First-principles data

At the r2SCAN shifted to the HSE06 gap level, KAgHF6 [P1] shows a computed onset energy in excess of the band gap Eg of 0.04 eV, an energy at which direct absorption first reaches 10 per micrometre of 3.04 eV, a linear absorption coefficient (direct transitions, 589 nm) of 0.00 per μm and a limiting efficiency of a 0.5-micrometre-thick solar cell based on the direct absorption spectrum of 7.2 %. At the r²SCAN level, TaMoPt6 [Pmm2] shows a modulus of elasticity in shear of 104 GPa, an elastic modulus (E) of 278 GPa, a Poisson ratio of 0.34, a ρ of 19.5 g cm⁻³, a bulk modulus (K) of 287 GPa and an AU of 0.50. According to r2SCAN+rVV10, CsRbNa2Br4 [P2/m] has an energy separation between the two highest valence bands of 0.00 eV. According to r²SCAN, LaAu2Al [Pnma] has a computed electronic band gap of 0.00 eV. According to r2SCAN+U+rVV10, Rb2CaNiBr6 [Fm-3m] has a magnetization M of 0.00 Bohr magnetons per atom. At the r²SCAN level, Ni15InAl4 [P4/mmm] shows an occupation n_3p per Al atom of 2.4 and a centroid of the occupied Al 3p PDOS (EF = 0) of -4.34 eV. At the r2SCAN shifted to the HSE06 gap level, ZnPt3O6 [Cmmm] shows a refractive index for 589 nm light polarised parallel to the a-axis of 3.18, a b-axis refractive index at 589 nm of 3.23 and a c-axis refractive index at 589 nm of 2.69. At the r²SCAN level, YNi4Rh2 [I4/mmm] shows a Vzz at the Rh nucleus of 3.08 ×10²¹ V/m² and a quadrupole asymmetry parameter for rhodium of 0.00. According to r2SCAN+rVV10, C16H9CrMnO7 [P-1] has an occupation n_2p per C atom of 2.6, a mean energy of the filled carbon 2p states measured from the valence band edge of -5.74 eV, an occupation n_2p per O atom of 4.4 and a mean energy of the filled oxygen 2p states measured from the valence band edge of -6.46 eV. According to r2SCAN+rVV10 shifted to the HSE06 gap, Sr8P5Br [I-4] has a computed onset energy in excess of the band gap Eg of 0.07 eV, an energy at which direct absorption first reaches 10 per micrometre of 2.67 eV, a linear absorption coefficient (direct transitions, 589 nm) of 0.00 per μm and a limiting efficiency of a 0.5-micrometre-thick solar cell based on the direct absorption spectrum of 15.7 %. According to r²SCAN, Sr2BiScO6 [Fm-3m] has a Vzz at the Sr nucleus of 0.00 ×10²¹ V/m², a Vzz at the Bi nucleus of 0.00 ×10²¹ V/m², a Vzz at the Sc nucleus of 0.00 ×10²¹ V/m², a Vzz at the O nucleus of 7.41 ×10²¹ V/m², a quadrupole asymmetry parameter for oxygen of 0.00 and an absolute value of eQV_zz/h at the oxygen nucleus of 4.59 MHz. At the r2SCAN+rVV10 level, C5H9ErN2O8 [C2221] shows an effective electron mass in the c direction of 2.9 m₀ and an electron effective mass along the a axis of 8.0 m₀. According to r²SCAN, Ti3Mn2Al [P4/mmm] has a volume-specific absorption cross-section σ_abs/V of a small sphere in H₂O (400–700 nm) of 7.7 μm²/μm³ and a volume-specific absorption cross-section σ_abs/V of a small sphere in H₂O (700–1350 nm) of 2.8 μm²/μm³. At the r²SCAN level, Mg2Ga5 [I4/mmm] shows a N_4s(EF) of Ga in states/(eV·Ga atom) of 0.044 and a N_4p(EF) of Ga in states/(eV·Ga atom) of 0.25. At the r2SCAN+rVV10 level, C20H14N2 [P-1] shows an electron effective mass at 14° from [110] of 2.8 m₀, an electron effective mass at 16° from [10−1] of 12 m₀ and an electron effective mass at 20° from [1−11] of 22 m₀. According to r²SCAN, Zr5Ag [P4/mmm] has a N_4d(EF) of Zr in states/(eV·Zr atom) of 1.06 and a N_4d(EF) of Ag in states/(eV·Ag atom) of 0.041. According to r2SCAN+U, Li2CdNiF6 [R3] has an average Bader charge of Li of 0.92 e, an average Bader charge of Cd of 1.50 e, an average Bader charge of Ni of 1.49 e and an average Bader charge of F of -0.81 e. At the r2SCAN+U shifted to the HSE06 gap level, AgFe(SeO3)2 [Pna21] shows a RI (long-wavelength limit) of 2.02, an ε∞ of 4.09, an optical constant n at 589 nm of 2.10, a double refraction at long wavelengths of 0.080, a birefringence (λ = 589 nm) of 0.093 and a V-number of 16. At the r²SCAN level, SrCa3Rh [P-1] shows an unscreened plasma frequency of 2.54 eV, a Fermi velocity vF (rms) of 3.78 ×10⁵ m/s, a product of resistivity and mean free path of 30.6 ×10⁻¹⁶ Ω m², a lowest plasma frequency ωp of 2.33 eV, an ωp,max of 2.70 eV and a best-axis ρλ of 27.2 ×10⁻¹⁶ Ω m². At the r²SCAN level, NdRh3Si2 [P6/mmm] shows an ε2^inter(0.5 eV) of 22, an ε2^inter(0.75 eV) of 24, an ε2^inter(1 eV) of 40, an ε2^inter(1.25 eV) of 32, an ε2^inter(1.5 eV) of 17 and an ε2^inter(2 eV) of 18. According to r2SCAN+rVV10, Mn2RhTe6 [P-31m] has an abs(m_spin) on Mn (SOC) of 3.61 μ_B. At the r²SCAN level, Y5AuSe4 [I4/m] shows a CIE L* of 70, a colour parameter a* of -2, a CIELAB b* of 15 and a chroma (C*ab) of 15. According to r²SCAN, SrYSi3 [Cmcm] has a mean Sr Bader volume of 21.1 Å3, a mean Y Bader volume of 16.6 Å3 and a mean Si Bader volume of 24.7 Å3. At the r2SCAN + SOC level, Ca4AsSe2I [P2/m] shows a valence-band spin splitting of 0.00 meV, a VB spin-splitting coefficient α of 0.00 eV Å, a magnitude of the conduction-band spin splitting of 0.00 meV and a conduction-band spin-splitting coefficient α of 0.00 eV Å. At the r2SCAN+rVV10 level, ZnSeO3·H2O [P21/c] shows a bulk modulus of 35 GPa. According to r²SCAN, Ag3PS3 [P21/c] has an electron effective mass for density of states calculations of 0.96 m₀, an effective conduction band density of states (300 K) of 2.4e+19 per cm³, an energy separation between the two lowest conduction bands of 0.19 eV, a hole effective mass mh* of 2.3 m₀, a hole DOS mass mdh of 4.2 m₀ and a valence band effective density of states Nv at 300 K of 2.2e+20 per cm³. According to r²SCAN, Y3Mg2Zr2 [Cmmm] has an absolute value of eQV_zz/h at the zirconium nucleus of 26.2 MHz and a highest Zr NQR frequency of 7.48 MHz. According to r²SCAN, La3Ir2Cu2Si4 [Immm] has a CIE L* of 73, a colour parameter a* of -1, a CIELAB b* of 4 and a chroma (C*ab) of 4. At the r2SCAN+rVV10 shifted to the HSE06 gap level, Rb2AgTaS4 [Fddd] shows an energy at which direct absorption first reaches 1 per micrometre of 3.56 eV, a computed onset energy in excess of the band gap Eg of 0.06 eV, an energy at which direct absorption first reaches 10 per micrometre of 3.77 eV, a linear absorption coefficient (direct transitions, 589 nm) of 0.00 per μm and a limiting efficiency of a 0.5-micrometre-thick solar cell based on the direct absorption spectrum of 1.1 %. At the r2SCAN+U level, Li3Mg2UO6 [C2/m] shows a valence band effective density of states Nv at 300 K of 2e+21 per cm³, a separation of the two highest valence bands in the VBM spin channel of 1.31 eV and an absolute energy difference between the majority- and minority-spin VBMs of 1.27 eV. At the r2SCAN+U level, LaAgCu2F8 [I-4] shows a computed electronic band gap of 1.71 eV. At the r²SCAN level, Sr2HoSbO6 [P21/c] shows a Vzz at the Sr nucleus of -4.61 ×10²¹ V/m², a quadrupole asymmetry parameter for strontium of 0.47, an absolute value of eQV_zz/h at the strontium nucleus of 34.0 MHz, a highest Sr NQR frequency of 5.56 MHz, a Vzz at the Sb nucleus of 0.78 ×10²¹ V/m² and a quadrupole asymmetry parameter for antimony of 0.87.